Simulation summary

Within r2SCAN on HSE06 geometries, $\mathrm{Ag_{C}}$ in diamond (C) (charge -2, spin 1/2, about Cs symmetry, nucleus: Ag with 12 C at 1.90 to 2.59 Å, part of the defect, 1.91 Å from the atom with the most spin) (remark: transition-metal guests' couplings missed their lab check; the orbital term is left out, and may be large) is found to have a (A$_∥$ − A$_{iso}$)/2 for ¹⁰⁷Ag of -36.0 MHz.

Within PBEsol on HSE06 geometries, $\mathrm{Ag_{Ti}}$ in tetragonal SrTiO$_3$ in I4/mcm, #140 (charge 0, spin 1/2, about C1 symmetry, nucleus: Ag with 6 O at 1.97 to 2.11 Å, part of the defect and with the most spin) (remark: transition-metal guests' couplings missed their lab check; this charge is never the stable one; some of the distortion may be the host's own; the orbital term is left out, and may be large) is found to have a (A$_∥$ − A$_{iso}$)/2 for ¹⁰⁷Ag of -23.6 MHz.